DFT results

With PBEsol on HSE06 geometries, we obtain for the model's 2 Si atoms bonded to three Si and one H in the Si in a stack of HfO₂/SiO₂ gate stack on Si(001) (remark: atoms' shifts narrowly missed their lab check; one small model of the interface; the frozen core made Si's shifts 12% too large in test molecules) an avg. initial-state Si 2p CLS vs. mean BE of interior Si of -0.11 eV, a minimum Si 2p binding energy shift without final-state screening, measured from the average line inside the silicon of -0.22 eV and a max. initial-state Si 2p BE shift (vs. mean BE in the Si interior) of -0.01 eV.
Calculations on the elementary step HCO* → CO* + H* on the Si-terminated (011) surface of MnP-type RhSi (axes b < a < c) with harmonic transition-state theory on optB88-vdW//rev-vdW-DF2 (remark: the same calculation in rev-vdW-DF2 missed its lab check on barriers) yield a log10 of the forward rate coefficient in s⁻¹ at 200 °C of 6.6, a log10 of the forward rate coefficient in s⁻¹ at 300 °C of 7.9, a log10 of the forward rate coefficient in s⁻¹ at 400 °C of 8.8 and a log10 of the site-normalized backward rate constant in s⁻¹ at unit coverages, 300 °C of 3.9.
Calculations on CH₃C(CH)O* dissociation into CH₃CO* and CH* on Ru(0001) with harmonic transition-state theory on RPBE//rev-vdW-DF2 yield a log10 of the forward rate coefficient in s⁻¹ at 200 °C of 6.4, a log10 of the forward rate coefficient in s⁻¹ at 300 °C of 7.4, a log10 of the forward rate coefficient in s⁻¹ at 400 °C of 8.1 and a log10 of the site-normalized backward rate constant in s⁻¹ at unit coverages, 300 °C of 5.0.
Calculations on gaseous Sn(OMe)2 (name: dimethoxotin) with ωB97X-D3(BJ) yield a stockholder (Hirshfeld) charge on Sn of 0.53 e, a lowest Hirshfeld group charge among the methoxy ligands of -0.27 e and a max q_Hirshfeld(OMe ligand) of -0.26 e.
Calculations on a single adatom of W on the Mo(110) substrate capped with one pseudomorphic Nb layer with transition-state theory on PBEsol with r2SCAN+rVV10's prefactor (remark: not checked against measurements; the added element's arrangement is assumed) yield a per-path rate constant for hopping in the lowest-barrier direction at 25 °C of 71000 s⁻¹, a per-path rate constant for hopping in the lowest-barrier direction at 100 °C of 2.1e+06 s⁻¹, a per-path rate constant for hopping in the lowest-barrier direction at 250 °C of 9.6e+07 s⁻¹ and a per-path rate constant for hopping in the lowest-barrier direction at 400 °C of 8.1e+08 s⁻¹.
Calculations on molybdenum in an interstitial position (Moᵢ) in cubic diamond (carbon) with DFT (r2SCAN) yield a d_min(Mo–C), q = +1 of 1.83 Å, a d_min(Mo–C), q = 0 of 1.75 Å and a d_min(Mo–C), q = -1 of 1.75 Å.
With rev-vdW-DF2, we obtain for O* + NH* → N* + OH* on Rh(111) (remark: not checked against measurements) a ΔE_r (each adsorbed species calculated separately) of 0.37 eV.
Calculations on the vapor-phase conversion of TiF₄ and SiH₂Cl₂ into TiClF₃ and SiH₂ClF by exchange of ligands with ωB97M-V//ωB97X-D3(BJ) yield a κ_Eck at 100 °C for the highest-lying TS of 1, a κ_Eck at 200 °C for the highest-lying TS of 1, a κ_Eck at 300 °C for the highest-lying TS of 1 and a κ_Eck at 400 °C for the highest-lying TS of 1.
With DFT (r2SCAN), we obtain for Sn at the coincidence interface of Cu(111) with Ru(0001) (one solute atom per 0.72 nm², matched at 13:12 surface cells, rotated by 16.1°, Ru strained by -2.7% and -2.7%) (remark: not checked against measurements; an idealized interface, with no sites tried inside the Ru; the conductor would break within itself first) a fracture-surface segregation energy of a solute in Cu, from a bulk substitutional site to the Cu fracture surface, negative if bound of -1.51 eV.
With HSE06 on r2SCAN geometries, we obtain for a Zn atom (bonded to 5 O; to 4 O without the defect; 2.28 Å from the defect) at interstitial H (charge +1; as a hydroxyl; nearest metals Zn at 2.3 Å, In at 2.4 Å, In at 2.5 Å, Zn at 2.6 Å and In at 3.0 Å) in amorphous 5:1:6 indium-gallium-zinc oxide (remark: such values missed their lab check; a learned potential made the glass) an electric quadrupole interaction constant C_Q(⁶⁷Zn) of 22.1 MHz.
Calculations on single Zr atom on freestanding monolayer h-BN with a tetravacancy (one B and its three nearest neighbours missing) with r2SCAN+rVV10 (remark: this method missed its lab check) yield a binding strength at the deepest site, measured from the isolated atom (positive if bound) of 3.83 eV, a most favorable site energy measured from bulk zirconium of 2.13 eV and a ΔE_min (ref. adatom on pristine sheet) of -2.81 eV.
Calculations on the short-circuited W(110)/Pca2_1-Hf₀.₅Zr₀.₅O₂(001)/W(110) heterostructure (8 cation layers thick, ordered alloy under +1% biaxial strain, bcc W strained to match the film, abrupt interfaces, single domain, polarization relative to cubic fluorite) with RPBE on r2SCAN+rVV10 geometries (remark: the same calculation in HSE06 missed its lab check) yield an electron Schottky barrier height with polarization pointing away from the interface of 1.41 eV, an electron Schottky barrier height with polarization pointing toward the interface of 1.69 eV, a depth of the valence-band maximum below the electrode Fermi level (P away from the interface) of 2.73 eV and an E_F − E_V at the interface that the polarisation points towards of 2.45 eV.
Calculations on an In atom (with a share of the trapped electrons; neighbours O at 2.12 and 2.19 Å; nearest metal In at 3.39 Å; 3.6 Å from the defect) at interstitial H (charge -1; as a hydroxyl; nearest metals Zn at 2.5 Å, In at 2.7 Å, In at 2.7 Å, Ga at 2.9 Å and Ga at 3.6 Å) in amorphous InGaZnO₄ with a low mass density of 4.75 g cm⁻³ with DFT (r2SCAN) (remark: not checked against measurements; a learned potential made the glass; it may ionize in a larger cell; metals trap two of the electrons, and in HSE06 such forms are almost never as stable as charge +1; without the cell's charged background, about 0.2 eV higher per unit of positive charge; with the core hole its sign may differ) yield a ΔE_B(In 1s, initial state) with respect to the pristine-film In average of -0.37 eV and a ΔE_B(In 1s, initial state) with respect to the same site in the defect-free cell of -0.25 eV.
With r2SCAN-D4//ωB97X-D3(BJ), we obtain for gaseous MoO2(OMe) (name: methoxodioxomolybdenum) (remark: not checked against measurements) a vertical ionisation energy (VIE) of 8.76 eV, an IE_ad of 8.47 eV, a vertical electron affinity of 1.34 eV, an adiabatic electron affinity of 1.58 eV and a vertical detachment energy of the anion of 1.65 eV.
With r2SCAN+rVV10, we obtain for Y-doped polar orthorhombic Hf₀.₅Zr₀.₅O₂ (Pca2₁) with Y on 6.25% of cation sites and charge-compensating vacancies on 1.56% of O sites (ε_xx = ε_yy = 0% referred to the polar phase's (111) plane, this phase's own lowest-energy orientation, one SQS realization, Hf₁₅Zr₁₅Y₂O₆₃) a cell volume per cation of 33.88 Å^3 and an average biaxial film stress σ_f (compressive negative) of 0.2 GPa.
Calculations on the reaction Ru(tmm)(CO)3 → Ru(tmm)(CO)2* + CO (Ru(tmm)(CO)3 = tricarbonyl(trimethylenemethane)ruthenium) at a full inhibitor layer of (3-aminopropyl)triethoxysilane (bound by APTES + H* → SiC7H18NO2* + C2H6O; 1.4 per nm²), less one molecule per cell, on amorphous SiO2 with 4.1 OH per nm² (1.45 nm² cell, gas at 10 Pa) with transition-state theory on r2SCAN+rVV10 (remark: not checked against measurements; one patch of a glass that a learned potential made; the slab has a lower form; with estimated vibrations) yield a log10 of the prefactor of the reaction from the adsorbed state in s⁻¹ at 250 °C of 11.9 and a base-10 logarithm of the unimolecular rate constant from the adsorbed state in s⁻¹ at 250 °C of -5.0.